A (012)-oriented surface of Ba-Bi compound Ba3Bi5 [Fdd2] was studied in r2SCAN+rVV10, where its γ_surf equals 0.5 J/m².
Within DFT (r2SCAN), a (20-1)-oriented surface of Mg-Ag-Sn compound MgAg3Sn [P21/m] is found to have a γ_surf of 0.7 J/m².
The (01-13) surface of Hf6C [P-3m1] was studied in DFT (r2SCAN), where its γ_surf equals 2.0 J/m².
Within DFT (r2SCAN), the (013) surface of Lu2UO6 [P2/c] is found to have a γ_surf of 0.9 J/m².
Within r2SCAN+rVV10, the MgSb4Se7 (10-13) surface [P-3m1] is found to have a γ_surf of 0.4 J/m².
Within DFT (r2SCAN), the (0001) surface of ScBC [P63/mmc] is found to have a γ_surf of 2.4 J/m².
Within r2SCAN+rVV10, the AgHg2BS4 (100) surface [Pmn21] is found to have a γ_surf of 0.4 J/m².
the GeSiSe3 (20-1) surface [C2/m] was studied in r2SCAN+rVV10, where its γ_surf equals 0.3 J/m².